- VWO4 [Pnc2]: PBEsol formation energy -2.21 eV/atom